Simulation summary

Crystal  Symmetry  Method  Calculated density [g/cm3]  E_coh [eV per atom]  Density of states at the Fermi level [per eV per atom]
BaLaCu2Sb2  P-6m2  r2SCAN meta-GGA  6.64  4.03  0.554